Computed values

gas-phase reaction SiF3(NiPr2) → SiHF3 + iPrN=CMe2
functional: PBE0-D3(BJ)
remark: not checked against measurements
ΔH_rxn at 298 K: 148.2 kJ mol⁻¹
reaction entropy at 298 K and 1 bar: 184 J/(mol K)

the gas-phase ligand exchange SiCl(CH3)3 + Si2H6 → SiH(CH3)3 + SiH3SiH2Cl
functional: PBE0-D3(BJ)//ωB97X-D3(BJ)
remark: not checked against measurements
Δ_rH(298 K): 29.4 kJ mol⁻¹